DFT results

TlTaO3 (space group Pm-3m) was studied in r2SCAN meta-GGA, where its mass per unit volume equals 10.88 g cm⁻³, its signed distance to the hull of all other phases (positive above) equals 98 meV/atom and its cohesion energy equals 6.09 eV/atom.